When NaTl2AlF6 (space group Fm-3m) is calculated with r2SCAN, the B0 is 53 GPa.